Q: What does PBE give for rhombohedral Mo1 N2 Ru1 in R-3m?
A: The bulk modulus B is 322 GPa.

Q: What does PBE0@PBE give for monoclinic Cd1 Hg2 Se8 Zn5 in Pm (using the CdHg2Zn5S8 cell parameters)?
A: The calculated minimum direct band gap is 2.451 eV.

Q: What does HSE06@PBE give for Sr2MgWO6 in I4/m (+1% uniaxial strain along [001])?
A: The calculated E_gap is 4.95 eV.
In the lab, unstrained Sr2MgWO6 (I4/m) shows an optical gap of 3.6 eV (onset of absorption, approximate).

Task: estimate the PET-OMat-S+D3(BJ) (machine-learned potential) result for a sheet of Bi2Te3 (remark: without LO-TO splitting).
Answer: highest optical phonon frequency at Γ 148 cm⁻¹